an YIr contact to diamond(110) was studied in r2SCAN meta-GGA, where its interfacial energy equals 3.58 J m⁻².

Within r2SCAN meta-GGA, a niobium monoboride contact to gallium phosphide (001) is found to have an interfacial energy of 1.57 J m⁻².

Within r2SCAN meta-GGA, a trivanadium silicide contact to SiGe(110) is found to have an interfacial energy of 0.87 J m⁻².

a La2Sn5 contact to 3C-SiC(001) was studied in r2SCAN meta-GGA, where its interfacial energy equals 1.74 J m⁻².